First-principles data

* non-crystalline SiO2 with 4.1 surface OH groups per square nanometer, reaction O-H* + Hf(NEtMe)4 → O-Hf(NEtMe)3* + HNEtMe (Hf(NEtMe)4 = tetrakis(ethylmethylamido)hafnium) at a full inhibitor layer of butylphosphonic acid (bound by BuPO3H2 + OH* → PC4H10O3* + H2O; 3.4 per nm²), less one molecule per cell,, 1.45 nm² cell: ωB97M-V//r²SCAN+rVV10 (remark: not checked against measurements; an unconfirmed saddle; one patch of a glass that a learned potential made; the slab has a lower form) ETS relative to the separated reactants -1.17 eV, activation energy from the adsorbed state 0.70 eV